DFT results

At the rev-vdW-DF2//r²SCAN+rVV10 level, the reaction 2 N(surface) + 3/2 O2(g) → 3 O(surface) + N2(g) on rearranged form of bare β-Si3N4(0001), after replacing 2 N by 3 O at 1.3 places per nm² (1.50 nm² cell) (remark: not checked against measurements; a rebuilt layer, which a real surface needn't reach; its edge-sharing tetrahedra may be unusually reactive) shows a coverage-averaged reaction energy, 0 → this coverage of -10.30 eV. According to PBEsol, monoclinic (P21/c) ZrO$_{2}$ with V on 12.5% of cation sites and N on 6.25% of anion sites (0 GPa, Zr$_{28}$V$_{4}$O$_{60}$N$_{4}$ quasirandom supercell, single configuration) (remark: not checked against measurements) has an average high-frequency dielectric constant ε$_{∞}$ of 5.72. At the one-shot HSE06 on r²SCAN+rVV10 orbitals and geometries level, a freestanding corundum-type Al$_{2}$O$_{3}$ (α phase, R-3c) nanosheet with (11-20) faces and a thickness of 6 cation layers (Miller indices referred to a 4.8 × 4.8 × 13.0 Å cell, 1 H$_{2}$O adsorbed per 36 Å² surface cell on each side) (remark: not checked against measurements; sensitive to the arrangement of H; the k-mesh can miss a band edge) shows an average ionization potential of the two surfaces of 7.38 eV, an average electron affinity (EA) of the top and bottom surfaces of 1.48 eV and a calculated energy gap (counting any surface states) of 5.90 eV. At the r²SCAN level, V_O + 1H defect complex in low-density a-InGaZnO$_{4}$, ρ = 5.24 g cm⁻³ (mean value over the sites) (remark: a learned potential made the glass; not checked against measurements; leaves out levels buried in the valence band, so may be too shallow; some of its traps are shallow in r2SCAN, and may ionise in a larger cell) shows a filled Kohn-Sham defect level relative to the conduction band minimum, charge -1 of -0.39 eV. According to HSE06, Y on Ga's site in α-Ga2O3 (R-3c) (neutral) has an Y self-force constant along the softest principal axis of 16.1 eV/Å², an on-site IFC of Y (intermediate axis) of 24.6 eV/Å² and an on-site force constant of Y along the stiffest direction of 24.6 eV/Å². At the r²SCAN + Landauer transport level, the bcc Mo Σ3(110) twist GB with N solute (interstitially segregated, 1.19 solute atoms per square nanometre) (remark: this method missed its lab check on pure metals' clean boundaries; may not be converged) shows a change in specific resistance relative to the clean grain boundary of 0.065 fΩ m², a RA product of 0.825 fΩ m², a mean electron reflectance of 48.8 % and a ballistic Landauer conductance per unit area of 0.5919 ×10¹⁵ S/m². According to ωB97M-V/C-PCM//B3LYP-D4, the cleavage of the Ge–Si bond by aqueous H$_{2}$F$_{3}$⁻ in the Ge(SiH$_{3}$)(OH)$_{2}$-SiH$_{3}$ cluster model of SiGe (microsolvated by 3 additional H2O, c(etchant) = 1 mol/L, direct path without an adduct) (remark: this method missed its lab check; ωB97M-V's barriers for Ge and SiGe are far above those from measured etch rates) has a Gibbs free energy barrier at 25 °C (largest rise from the reactants or any preceding minimum) of 142.5 kJ mol⁻¹ and a per-bond log10 TST rate (rate in s⁻¹) for 1 M etchant at T = 25 °C of -12.2. At the transition-state theory on r²SCAN+rVV10 level, one He atom in densified form of amorphous SiO$_{2}$ (diffusion bottleneck of a single cell, in an Si10O10 ring, centered 1.9 Å from the closest atom of the guest-free glass, closest contact d(He–O) = 2.16 Å) (remark: not checked against measurements; the glass is a bond-switching model; uncertain by an order of magnitude or more; a real film may be far more permeable) shows a base-10 logarithm of the gas permeability of that cell in mol/(m·s·Pa) at 25 °C in the dilute limit of -22.0, a base-10 logarithm of the gas permeability of that cell in mol/(m·s·Pa) at 200 °C in the dilute limit of -18.8, a base-10 logarithm of the gas permeability of that cell in mol/(m·s·Pa) at 400 °C in the dilute limit of -17.1 and a base-10 logarithm of the gas permeability of that cell in mol/(m·s·Pa) at 900 °C in the dilute limit of -15.4. According to one-shot HSE06 on r²SCAN+rVV10 orbitals and geometries, an isolated slab with 8 metal-atom layers built from bulk P42/nmc ZrO$_{2}$ in the (112) orientation (Miller indices referred to a 3.6 × 3.6 × 5.2 Å cell, 1 HCl adsorbed per 37 Å² surface cell on each side) (remark: not checked against measurements; it may have no barrier to the lower form; sensitive to the arrangement of H; only metastable; the k-mesh can miss a band edge) has an IE (higher-E$_{vac}$ face) of 9.06 eV, an ionization energy of the surface with the lower vacuum level of 8.81 eV, an electron affinity of the surface with the higher vacuum level of 3.52 eV, an electron affinity of the surface with the lower vacuum level of 3.28 eV and a calculated energy gap (counting any surface states) of 5.54 eV. According to r²SCAN+rVV10, tetragonal (P42/nmc) HfO$_{2}$:Co with Co at a cation-site fraction of 3.12% and compensating V_O at an O-site fraction of 1.56% (0 GPa, Hf$_{31}$CoO$_{63}$ quasirandom supercell, single configuration) (remark: this method missed its lab check; the cell is held, and may deform if free; linear only in small fields; functionals disagree widely) has a mean strain-clamped static permittivity, electronic plus ionic of 77.9, a lowest principal clamped static permittivity ε^S of 18.7, a median principal value of the static relative permittivity tensor, constant strain of 84.1 and a highest principal static relative permittivity at constant strain of 130.8. According to rev-vdW-DF2, NCO adsorbed on Cu(111) has a shortest adsorbate-to-substrate N–Cu bond distance of 2.04 Å, a N–C bond length in the adsorbate of 1.23 Å and a C–O bond length in the adsorbate of 1.18 Å. According to HSE06-D3//r²SCAN+rVV10, H$_{2}$O adsorbed on H-terminated Ge(111), with one H on each top Ge atom (intact molecule, surface coverage 0.80 nm^-2) (remark: not checked against measurements) has a binding energy to the surface (negative if bound) of -0.11 eV.